Computed values

RbBrCl2 (space group R-3m, no. 166), (0001) in-plane biaxial strain of +2% | GGA-PBEsol | electron effective mass 0.95 electron masses
intermetallic FePtNi2 (space group P4/mmm, no. 123) | GGA-PBEsol | density of states within about 0.2 eV of the Fermi level 0.883 states/eV per atom | spin polarisation near the Fermi level -56.78 % | shear modulus (Hill average) 107.1 GPa | Young's modulus (Hill average) 278.7 GPa | elastic constant C11 332.6 GPa | elastic constant C12 184.2 GPa
Fe3As (iron arsenide) (space group P63/mmc, no. 194), 120-degree spin ordering | WC | magnetic moment 0.0 μB per atom
BeCdHgSe3 (beryllium cadmium mercury selenide) (space group Cm, no. 8) | GGA-PBEsol | transverse speed of sound in a polycrystal 1.844 km/s | elastic Debye temperature 213.4 K